We ran r2SCAN+rVV10 on PbSn2PoTe2 in P3m1 and found that its formation energy is -0.30 eV per atom.

We ran r2SCAN on the (103) surface of MgAl3 in P4/mmm and found that its surface energy is 0.91 J/m².

When Tm2O3 in R-3c is calculated with DD-r2SCANH (remark: 4f levels left out), the excess of the least direct gap over the band gap by DD-r2SCANH is 0.08 eV.

We ran r2SCAN+U on Co3Cm5NbO13 in P2_1 and found that its bulk modulus is 152 GPa.

We ran r2SCAN on Ba2WO4 in I4/mmm and found that its shear modulus is 60 GPa and its Young's modulus is 155 GPa.

We ran r2SCAN on ZnAlON in P3m1 and found that its bulk modulus is 181 GPa.

We ran PBEsol on Ge3Te2Cl6 in P-3 and found that its volume is 33.3 Å³ per atom.

We ran r2SCAN+rVV10 on FeRhO2(OH)2 in R3m and found that its shear modulus is 42 GPa and its Young's modulus is 112 GPa.